Within r2SCAN+rVV10, trigonal BeAlAsTe [No. 156] is found to have an enthalpy of formation of -0.51 eV per atom.
Within r2SCAN, triclinic ZnTh2HfP2N8 [No. 1] is found to have an enthalpy of formation of -1.18 eV per atom.
orthorhombic Sr7UGe8 [No. 35] was studied in PBE, where its enthalpy of formation equals -0.50 eV per atom.
Within r2SCAN, CaIn2N2 [R-3m] is found to have an enthalpy of formation of -0.49 eV per atom.
Within r2SCAN+U, triclinic NiTiO3 [No. 1] is found to have an enthalpy of formation of -2.41 eV per atom. In the lab, NiTiO3 (R-3) shows a formation enthalpy of -1201 kJ/mol (298 K).
Tm8Ir3Au5 [Pm-3m] was studied in r2SCAN, where its enthalpy of formation equals -0.98 eV per atom.
Sr3WO6 [Fm-3m] was studied in HSE06, where its enthalpy of formation equals -2.64 eV per atom.
Within r2SCAN, U2WC3 [P-3m1] is found to have an enthalpy of formation of -0.22 eV per atom.
Within PBE, orthorhombic CeTcAl2 [No. 63] is found to have an enthalpy of formation of -0.47 eV per atom.
Within r2SCAN, RhAl2 [Pnma] is found to have an enthalpy of formation of -0.83 eV per atom.
Within HSEsol, trigonal Fr2HfCl6 [No. 162] is found to have an enthalpy of formation of -2.08 eV per atom.
Within r2SCAN, tetragonal Pt2CuZn [No. 123] is found to have an enthalpy of formation of -0.41 eV per atom.
rhombohedral Ca4UO5 [No. 166] was studied in r2SCAN+U, where its enthalpy of formation equals -3.09 eV per atom.
Within r2SCAN, cubic LaPtSb [No. 216] is found to have an enthalpy of formation of -1.29 eV per atom.
orthorhombic Fr5Cu4O9 [No. 71] was studied in r2SCAN, where its enthalpy of formation equals -1.05 eV per atom.
Within PBE, cubic Mg2Ir6B [No. 225] is found to have an enthalpy of formation of -0.27 eV per atom.
rhombohedral NiFe2TcO6 [No. 146] was studied in r2SCAN+U, where its enthalpy of formation equals -1.62 eV per atom.
trigonal Y2CBr2 [No. 156] was studied in r2SCAN+rVV10, where its enthalpy of formation equals -1.53 eV per atom.
orthorhombic AgFeF4 [No. 63] was studied in r2SCAN+U, where its enthalpy of formation equals -2.16 eV per atom.
Within r2SCAN+rVV10, triclinic LiOH·2H2O [No. 1] is found to have an enthalpy of formation of -1.25 eV per atom.
Within r2SCAN+rVV10, monoclinic KLaMnWO6 [No. 11] is found to have an enthalpy of formation of -2.76 eV per atom.
monoclinic Sr2FeRuO6 [No. 12] was studied in r2SCAN+U, where its enthalpy of formation equals -2.29 eV per atom.
orthorhombic KSbS2 [No. 43] was studied in HSE06+D3, where its enthalpy of formation equals -0.81 eV per atom.
Within r2SCAN, tetragonal CaPtF4 [No. 140] is found to have an enthalpy of formation of -2.69 eV per atom.